[r²SCAN] YCo₃Si in P4mm, no spin: ΔEf = -0.18 eV atom⁻¹
[r²SCAN+rVV10] AgBa₂NbO₆ in I4/m: ΔEf = -2.46 eV atom⁻¹
[r²SCAN+U] MgCoF₅ in C2/c: ΔEf = -2.83 eV atom⁻¹
[r²SCAN] KAcPd2O4 in P4/mmm: ΔEf = -1.74 eV atom⁻¹
[r²SCAN] RbBrCl₂ in P6₂22: ΔEf = -1.09 eV atom⁻¹; vs experimental value: RbBrCl2 (phase not stated): formation enthalpy = -116.2 kcal/mol, or -1.26 eV/atom (298 K)
[r²SCAN] K2MgH4 in I4/mmm: ΔEf = -0.17 eV atom⁻¹
[r²SCAN] Ac₂Cu₂O₅ in Pmmm: ΔEf = -2.36 eV atom⁻¹
[r²SCAN+U+rVV10] Cu₂CoBr₄ in I4̄2m: ΔEf = -0.46 eV atom⁻¹
[r²SCAN+U] Cs2TlFeF6 in Fm-3m: ΔEf = -2.73 eV atom⁻¹
[r²SCAN+rVV10] Na₂SnO₃ in C2/m: ΔEf = -1.98 eV atom⁻¹; vs experimental value: Na2SnO3 (phase not stated): formation enthalpy = -276 kcal/mol (298 K)
[r²SCANh] NaInS₂ in R3̄m: ΔEf = -1.13 eV atom⁻¹
[r²SCANh] SrBe₄O₅ in C2/c: ΔEf = -2.98 eV atom⁻¹
[r²SCAN] ZrMn₂Fe₃P₃ in Amm2: ΔEf = -0.63 eV atom⁻¹
[HSE] MgB₂C₂ in P3̄m1: ΔEf = 0.00 eV atom⁻¹
[r²SCAN] LuB₂C₄ in Pm: ΔEf = -0.25 eV atom⁻¹
[r²SCAN] EuGaAl in P63/mmc: ΔEf = -0.51 eV atom⁻¹
[r²SCAN] Zr₃Cd in P6₃/mmc: ΔEf = -0.04 eV atom⁻¹
[r²SCAN] ScOs₂Ge in Fm3̄m: ΔEf = -0.16 eV atom⁻¹
[r²SCAN] TmGaO3 in P63/mmc: ΔEf = -3.04 eV atom⁻¹
[GGA-PBE] AgCuCl2 in I-42d: ΔEf = -0.44 eV atom⁻¹
[r²SCAN] BaLaMgSbO₆ in P2₁/m: ΔEf = -2.85 eV atom⁻¹
[r²SCAN] ErOF in P4/nmm: ΔEf = -4.16 eV atom⁻¹
[GGA-PBE] MgSi₄B₂ in Cmcm: ΔEf = 0.07 eV atom⁻¹
[r²SCAN] Ca₂LaMg in P4/mmm: ΔEf = 0.04 eV atom⁻¹